A Ge_Al center in Sc4InAl2GaN8 [P2/m, #10] (1 in 4) was studied in r2SCAN, where its substitution energy equals 3.7 eV. A Ti_Nb center in rhombohedral KNbO3 (1 in 7) was studied in PBE, where its substitution energy equals 1.5 eV. A Cu_Zn center (site 1 of 2) in CdZn2Te3 [P63mc, #186] (1 in 12) was studied in r²SCAN+D3(BJ)-ATM (remark: doubtful: it includes the strain energy of another functional's geometry), where its substitution energy equals 1.4 eV. Within optB88-vdW, a Fe_Mo center in 2H-MoS2 (1 in 8) (remark: doubtful: it includes the strain energy of another functional's geometry) is found to have a substitution energy of 2.8 eV. Within rSCAN, Si substituting for As (site 1 of 3) in Ga2PAs [Pm] (1 in 6) (remark: doubtful: it includes the strain energy of another functional's geometry) is found to have a substitution energy of 1.8 eV. An As_Se center (next to 1 Mg and 3 Zn) in MgZnSe2 [P3m1, #156] (under -0.8% of biaxial strain in the (0001) plane, 1 in 18) was studied in r2SCAN (remark: doubtful: it includes the strain energy of another functional's geometry), where its substitution energy equals 2.5 eV. Hf substituting for Zr in rock-salt ZrN [Fm-3m] (1 in 16) was studied in AM05 (remark: doubtful: it includes the strain energy of another functional's geometry), where its substitution energy equals -0.1 eV. A Mg_Ti center (next to 10 Pd and 4 Ti) in Ti3Pd5 [P4/mmm, #123] (1 in 12) was studied in PBE (remark: doubtful: it includes the strain energy of another functional's geometry), where its substitution energy equals 0.6 eV. Sb substituting for V in Ca3VCAs2 [P-6m2] (1 in 4) was studied in PBEsol, where its substitution energy equals -1.2 eV. A P_S center (site 1 of 2) in Mo4S2Se5Te [P3m1, #156] (1 in 6) was studied in PBE+D3(BJ), where its substitution energy equals 1.5 eV. Within rSCAN, a Hg_In center (site 3 of 3) in In3AlO6 [R3, #146] (1 in 12) (remark: doubtful: it includes the strain energy of another functional's geometry) is found to have a substitution energy of 5.2 eV. Hg substituting for Al (next to 4 N) in Ga2Al2N3As [P3m1] (1 in 8) was studied in SevenNet-l3i5 (machine-learned potential), where its substitution energy equals 4.5 eV. Within r2SCAN, a Bi_Zr center in cubic ZrC (1 in 16) is found to have a substitution energy of 7.8 eV. Within revPBE, P substituting for S (site 4 of 4) in IrS2 [Pnma] (1 in 32) (remark: doubtful: it includes the strain energy of another functional's geometry) is found to have a substitution energy of 0.6 eV. Within PET-OMAD-S (machine-learned potential), a Ga_Si center in HfSiC2 [R3m, #160] (1 in 7) is found to have a substitution energy of 1.3 eV. Within PBEsol, a Zn_Ti center (site 2 of 2) in Ti4C3 [R-3m, #166] (1 in 16) is found to have a substitution energy of 2.0 eV. B substituting for Si (site 2 of 3) in Sn2Si3Ge5 [Cm] (1 in 9) was studied in MACE-MPA-0 (machine-learned potential), where its substitution energy equals 1.3 eV. A Sb_Si center in CdZnSiO4 [I212121, #24] (1 in 4) was studied in MACE-MPA-0 (machine-learned potential), where its substitution energy equals 5.1 eV. Within PET-OMat-S (machine-learned potential), a Ni_Co center in fluorite-type CoSi2 [Fm-3m, #225] (1 in 8) is found to have a substitution energy of 0.0 eV. A Si_In center (site 2 of 3) in In3GaSe3S [P3m1, #156] (1 in 12) was studied in PBE+D3(BJ), where its substitution energy equals 1.5 eV. Within PBEsol, a Cl_O center in delafossite CuInO2 [R-3m, #166] (1 in 14) is found to have a substitution energy of 2.6 eV. A Cd_Zn center (site 2 of 3) in Mg2Zn3O5 [R3m, #160] (1 in 9) was studied in BLYP (remark: doubtful: it includes the strain energy of another functional's geometry), where its substitution energy equals 1.1 eV. A Zn_Al center in FeSi-type PtAl (1 in 16) was studied in PBE, where its substitution energy equals 1.2 eV. W substituting for Zr in ZrAl3 [C2/m] (1 in 8) was studied in PBEsol, where its substitution energy equals 2.2 eV.